Calculations on a surface N atom (bonded to 2 H and Si, and to Hf of the adsorbate; donating an H bond to N; 0.1 Å above the adsorbate-free surface's top heavy atom) beside intact adsorbed Hf(OiPr)4 on NH2- and NH-covered beta-phase Si3N4(0001) (6.0 and 6.0 per nm², respectively) (surface coverage 0.67 nm⁻²) with r2SCAN+rVV10 yield a N–H bond length of 1.02 angstrom, a N–Si bond length of 1.77 angstrom, a surface–adsorbate N–Hf bond length of 2.40 angstrom and a H···N distance of the donated hydrogen bond of 2.15 angstrom.